Calculated properties

Task: estimate the DFT (r2SCAN) result for Ni₂Si₂TaTi (Amm2).
Answer: a-axis length 3.230 Å, unit-cell parameter b 3.930 Å, lattice parameter c 12.80 Å, calculated density 8.220 g/cm³, mean NN distance 2.486 Å and shortest interatomic distance 2.308 Å